Calculated properties

r2SCAN+rVV10 gives a SnSSe/ZrSe2 stack with the upper layer slid 7/12 of the long diagonal away from AbC CaB stacking, SnSSe uppermost in S-Sn-Se order from the bottom (lateral sites named A, B, C from below, anions in upper case, cations in lower case, layers strained to a common in-plane lattice, AbC AbC at 1/3) (remark: not checked against measurements) an E − E(AbC AbC) of 24.27 meV per unit cell, an interlayer distance between facing atomic planes of 3.180 Å and an electrostatic potential of the top vacuum region relative to the bottom one of 242.4 mV. binary-encounter-Bethe (BEB) theory on G0W0 levels//ωB97X-D3(BJ) predicts that gaseous Au(CNMe) (name: (methyl isocyanide)gold) (remark: not checked against measurements) has a Maxwellian-averaged ionization rate coefficient at an electron temperature of 2 eV of 1.4e-15 m³/s, a Maxwellian-averaged ionization rate coefficient at an electron temperature of 3 eV of 6.7e-15 m³/s, a Maxwellian-averaged ionization rate coefficient at an electron temperature of 5 eV of 3e-14 m³/s and a Maxwellian-averaged ionization rate coefficient at an electron temperature of 10 eV of 1.2e-13 m³/s. PBEsol at r2SCAN's lattice gives the (La_{Al} + O_{i}) complex in α-aluminum oxide in R-3c (C1 geometry, q = 0) a length of the defect's O-O bond of 1.430 Å. transition-state theory on HSE06-D3(BJ)//r2SCAN+rVV10 gives the reaction N-H* + VCl4 → N-VCl3* + HCl (first ligand exchange) on β-Si3N4(0001) with 6.0 NH2 and 6.0 NH per nm² (1.50 nm² cell) (remark: r2SCAN+rVV10 missed its lab check on barriers; a lower path may exist) a log10(rate/s⁻¹) per free site from the gas at 1 Torr, 200 °C of 2.8, a log10(rate/s⁻¹) per free site from the gas at 1 Torr, 300 °C of 2.4, a log10(rate/s⁻¹) per free site from the gas at 1 Torr, 400 °C of 2.2, a log10 k_ads→TS (k in s⁻¹) at 100 °C of 1.6, a log10 k_ads→TS (k in s⁻¹) at 200 °C of 4.0 and a log10 k_ads→TS (k in s⁻¹) at 300 °C of 5.6. BEEF-vdW on rev-vdW-DF2 geometries gives an ordered monolayer of the thiol C6HF5S (R-SH → RS* + H*, R = pentafluorophenyl, H* on a surface anion) on bare monoclinic WO3(001) (3.69 molecules per nm², 2 per cell) (remark: this kind of calculation missed its lab check; such changes were mostly too negative; protons moved, so the layer isn't quite the equation's product) a change in work function after coating, taken as the vacuum-level step with band bending neglected of -0.15 eV. rev-vdW-DF2 predicts that the band of the Si-Cl stretch of Cl bonded to Si (one mode per cell) at the reacting site after the step MoO2Cl2 → MoO2Cl* + Cl* on p(2×2) buckled-dimer reconstruction of clean Si(100) (in-plane cell area of 1.2 nm²) (remark: the product may have lower forms) has a harmonic vibrational wavenumber ν̃ of 508 cm⁻¹. transition-state theory with Eckart tunneling on ωB97M-V//ωB97X-D3(BJ) predicts that the gas-phase ligand exchange CuCl + GeH4 → CuH + GeH3Cl (remark: not checked against measurements) has a log10(k∞/k_coll) at 100 °C of -7.4, a log10(k∞/k_coll) at 200 °C of -6.0, a log10(k∞/k_coll) at 300 °C of -5.3 and a log10(k∞/k_coll) at 400 °C of -4.9. rev-vdW-DF2 gives SiHF3* → SiHF2* + F* on Co/Si-terminated CoSi2(110) (remark: not checked against measurements) a reaction energy for separately adsorbed reactants and products of -0.40 eV. r2SCAN + T-matrix and Boltzmann transport predicts that Pd on Mg's site in MgO in Fm-3m (charge +2, no free-carrier scattering, 1e20 defects/cm³) (remark: this method missed its lab check on dopants that give free carriers; the defect's scattering is probably a little low) has a mean phonon-defect scattering rate at 2 THz (force-constant perturbation only) of 0.028 ns⁻¹, a mean phonon-defect scattering rate at 3 THz (force-constant perturbation only) of 0.16 ns⁻¹, a mean phonon-defect scattering rate at 4 THz (force-constant perturbation only) of 0.57 ns⁻¹, a mean phonon-defect scattering rate at 6 THz (force-constant perturbation only) of 6.2 ns⁻¹, a mean phonon-defect scattering rate at 8 THz (force-constant perturbation only) of 46 ns⁻¹ and a mean phonon-defect scattering rate at 12 THz (force-constant perturbation only) of 160 ns⁻¹. hybrid DFT (HSE06) gives an Al vacancy near the heterointerface of Al0.25Ga0.75N grown pseudomorphically on GaN(0001) (1.0 Å inside Al0.25Ga0.75N, measured from interface 2 with the N-polar (000-1) face of GaN, bonded to 4 N) (remark: one site in one model; the defect moves or rebonds away from this site; this method missed its lab check) a spacing of the (q/q−1) and (q+1/q) charge transition levels, U_eff = ε(q/q−1) − ε(q+1/q), at q = +3 of 0.90 eV. RPBE predicts that Ag at the Rh/TaN coincidence phase boundary, (111) plane of Rh against the Ta-terminated (0001) plane of WC-type TaN (A = 1.00 nm² per solute, coincidence lattice of 16:13 surface meshes, azimuthal rotation 13.9°, TaN strained by 1.5% and 1.5%) (remark: not checked against measurements; an idealized interface, with no sites tried inside the TaN) has a ΔE_seg for the most stable segregation site, bulk Rh substitutional reference (negative = attractive) of -0.37 eV. r2SCAN+rVV10 predicts that a Cl atom (in Cl2P; bonded to P, and to Zr of the surface; one of 2 alike) of reacted PCl3 (split into Cl2P (on O and Zr) and Cl (on Zr)) on clean m-ZrO2(-111) (surface concentration Γ = 0.75 nm⁻²) (remark: other products may be lower) has a bonded Cl–P distance of 2.18 Å, an adsorbate–surface Cl–Zr bond length of 2.88 Å and a z − z(top heavy atom of the adsorbate-free surface) of 1.6 Å. r2SCAN+rVV10//rev-vdW-DF2 gives the reaction Mo((CH3)3CN)2Cl2* + O* → Mo(CH3C(CH2)(CH3)N)((CH3)3CN)Cl2* + OH* on Mo(110) precovered with 9.1 O per nm² (in-plane cell area 1.75 nm²) (remark: the same calculation in rev-vdW-DF2 missed its lab check on clean surfaces' barriers; an adsorbed state may be short-lived; it may split as it lands) an Ea relative to separately adsorbed reactants of 1.69 eV. HSE06 ΔSCF on r2SCAN geometries predicts that the (Si_{Hf} + Zr_{Hf}) complex in monoclinic hafnia (charge 0, atom: O with 1 Si at 1.70 Å, 1 Zr at 2.37 Å and 2 Hf at 2.43 to 2.77 Å, 1.7 Å from the defect) (remark: such values missed their lab check) has an oxygen 1s core-electron binding energy minus its value at the same site in the defect-free lattice of 0.28 eV and an O 1s core-level shift with respect to the site-averaged pristine bulk value of 0.54 eV. r2SCAN with semicore states gives a Ga atom (bonded to 4 O at 1.83 to 1.87 Å) in non-crystalline In–Ga–Zn oxide with [In]:[Ga]:[Zn] = 1:1:4 (undefected host, quenched structure no. 5) (remark: such values missed their lab check; a learned potential made the glass) a ⁷¹Ga C_Q of 8.8 MHz. ωB97M-V/C-PCM//B3LYP-D4 predicts that the aqueous cleavage of the Si-O bond of SiF3-OSiH3 (a cluster model of SiO2) by H3PO4 (1 further explicit water, etchant at 1 mol/L, an alternative to the lowest path found, associative path) (remark: this method missed its lab check) has an overall free-energy barrier ΔG‡ (25 °C, largest climb from the reactants or any earlier minimum) of 58.1 kJ mol⁻¹. r2SCAN+rVV10 gives SrO-terminated tetragonal SrTiO3(001), hydroxylated and reconstructed, with bridging OH (two Sr each) and lattice OH, and Cl in place of 6.6 OH per nm² (surface area of 1.21 nm² per cell) (remark: a rebuilt layer, which a real surface needn't reach; from a provisional projection) a mean ICOHP in the unmodified structure for the back bonds to O that remain intact when surface Sr binds 4 added Cl and is lifted of -0.90 eV and a ⟨ICOHP⟩ of intact Sr–O back bonds after modification (lifted surface Sr carrying 4 added Cl) of -0.93 eV. ωB97M-V/SMD//B3LYP-D4 gives the transition state in the aqueous oxidation of the Si-H bond of SiH-H on an edge of a ten-atom cage cut from silicon and capped with H, as on a (100) face (a cluster model of silicon) by H2O2 with HF (3 further explicit waters, etchant at 1 mol/L, its parts already together, one-step oxidation; at this point: Si-O forms, H-O forms, Si-H breaks, O-O breaks and 4 H transfers) a Si-H Wiberg bond order (bond to the leaving group) of 0.71, an IAO partial charge of the central Si of 0.53 e, an intrinsic atomic orbital (IAO) charge of the departing hydrogen of -0.12 e and a forming-bond Si–O Wiberg index of 0.39. DFT (r2SCAN) predicts that the (101) surface plane of platinum silicide (PtSi) in Pnma (MnP-type structure (b < a < c), 16.3 Å slab relaxed in a 1×1 cell, cleaved between atomic planes 0.78 Å apart, Si-terminated on both sides, Pt atom 0.63 Å below the outermost atom) (remark: in r2SCAN the structure is unstable, or nearly so, even before it's strained) has an out-of-plane displacement Δz from the bulk site (positive outward) of -0.03 Å, a lateral atomic relaxation from the bulk-truncated position of 0.08 Å, a Bader effective charge Q of -1.08 e and a nearest Pt–Si separation of 2.346 Å. PW6B95-D3(BJ)//ωB97X-D3(BJ) (ωB97X-V for some structures) gives the gas-phase ligand exchange Ru(acac)2(CO)2 + Al(CH3)3 → Ru(acac)(CH3)(CO)2 + Al(acac)(CH3)2 (acac: acetylacetonate) (remark: not checked against measurements) a Δ‡H at 298 K (singlet PES, referenced to separated reactants) of 6.7 kJ mol⁻¹. DFT (r2SCAN) gives wurtzite Al0.67Sc0.33N alloyed with Hf at 8.33% of the metal sites and C at 8.33% of the non-metal sites (zero pressure, one Al28Sc16Hf4C4N44 SQS, single-domain state) (remark: not checked against measurements) a C11 of 296 GPa, a C12 of 154 GPa, a C13 of 131 GPa, a C33 of 185 GPa and a C44 of 108 GPa. HSE06 on r2SCAN geometries predicts that an extra Ca atom in amorphous Ga2O3 (charge +2, Fermi level at mid-gap, mean over cells' lowest sites) (remark: not checked against measurements; a learned potential made the glass) has a solution energy relative to a free Ca atom of -7.79 eV. r2SCAN+rVV10 gives a shorted capacitor of wurtzite Al0.67Sc0.33N (0001) between Mo(110) electrodes (8 cation planes thick, ordered alloy with zigzag chains of the rarer cation, bcc Mo strained to fit the film, abrupt single-domain model, polarized from bottom to top, with one N moved from the film's outermost layer into the electrode at the bottom interface, one per 83 Å², neutral cell, planes counted from the interface that the polarization points away from) (remark: not checked against measurements) a PDOS of cation plane 1 at the Fermi level of 0.046 per eV per cation, a PDOS of cation plane 2 at the Fermi level of 0.0052 per eV per cation, a PDOS of cation plane 3 at the Fermi level of 0.00056 per eV per cation, a PDOS of cation plane 4 at the Fermi level of 9.7e-05 per eV per cation, a PDOS of cation plane 5 at the Fermi level of 0.00025 per eV per cation and a PDOS of cation plane 6 at the Fermi level of 0.0013 per eV per cation. RPBE//rev-vdW-DF2 predicts that the reaction CHCHCHCHC* → CCHCHCHC* + H* on Pt(111) (remark: not checked against measurements) has a reaction energy for separately adsorbed reactants and products of -0.37 eV.